Simulation summary

r2SCAN+D3(BJ) predicts that monoclinic Sc5SiS5 (space group #12) has an electronic DOS in a window of about ±0.4 eV centered on the Fermi energy of 0.208 states/eV per atom.
HSEsol predicts that tetragonal Cr-Cu-Al compound CrCuAl2 (space group #123) has an electronic DOS in a window of about ±0.4 eV centered on the Fermi energy of 0.305 states/eV per atom, a spin polarization near EF of 10.32 % and a maximum atom-resolved spin moment of 3.311 μ_B.